Task: estimate the DFT-PBEsol result for B₄CoNi₅Sc₂ in Cmmm, no. 65 (remark: doubtful: the cell and its end members may not have kept one structure).
Answer: energy of mixing from ScCo3B2 and ScNi3B2 in the P6/mmm structure -9.969 meV/atom

Task: estimate the MACE-MPA-0 (machine-learned potential) result for Sc2Co5NiB4 in Cmmm (remark: doubtful: the cell and its end members may not have kept one structure).
Answer: energy of mixing from ScCo3B2 and ScNi3B2 in the P6/mmm structure -6.809 meV/atom